one-shot HSE06 on r2SCAN+rVV10 orbitals and geometries run on freestanding (101)-oriented HfO2 thin film 4 cation layers thick, cut from the ferroelectric orthorhombic Pca2_1 phase, polar axis c, with 1 × (OH⁻ added on the positive face and H⁺ added on the negative face) per 36 Å² cell (remark: not checked against measurements; sensitive to the arrangement of H) finished: change in ionization potential relative to the bare film (from the bulk VBM, averaged over both surfaces) = 0.02 eV
one-shot HSE06 on r2SCAN+rVV10 orbitals and geometries run on freestanding (001)-oriented brookite (Pbca) TiO2 film 6 cation layers thick, indexed on a 9.2 × 5.4 × 5.1 Å cell, with 2 HCl taken up on each face per 50 Å² cell (remark: not checked against measurements; sensitive to the arrangement of H) finished: change in ionization potential relative to the bare film (from the bulk VBM, averaged over both surfaces) = 0.69 eV
one-shot HSE06 on r2SCAN+rVV10 orbitals and geometries run on freestanding (111)-oriented ZrO2 thin film 5 cation layers thick, cut from the ferroelectric orthorhombic Pca2_1 phase, polar axis c, with 1 × (OH⁻ added on the positive face and H⁺ added on the negative face) per 46 Å² cell (remark: not checked against measurements; sensitive to the arrangement of H) finished: change in ionization potential relative to the bare film (from the bulk VBM, averaged over both surfaces) = -0.78 eV
one-shot HSE06 on r2SCAN+rVV10 orbitals and geometries run on isolated slab with 6 metal-atom layers built from bulk antipolar Pbca Hf0.5Zr0.5O2 in the (100) orientation, indexed on a 10.0 × 5.2 × 5.1 Å cell, Hf and Zr in alternate planes, with 3 H2O taken up on each face per 27 Å² cell (remark: not checked against measurements; some molecules are loosely bound and turn easily; sensitive to the arrangement of H) finished: change in ionization potential relative to the bare film (from the bulk VBM, averaged over both surfaces) = -0.66 eV